Simulation summary

Compound, Space group, Case, Functional, Remark, Average defect scattering rate of 1.5 THz phonons from the force-constant difference alone [ns⁻¹]
GaInZnO4, "R3m, rhombohedral", "substitutional B on the In site (B_In), ordered host, q = 0, B relaxes off-site to an interstitial-like position next to a vacancy, n_def = 1 × 10²⁰ cm⁻³", PBEsol (partly with r2SCAN force constants) + T-matrix and Boltzmann transport, "the same calculation in r2SCAN missed its lab check; the real, disordered material conducts heat much less well", 15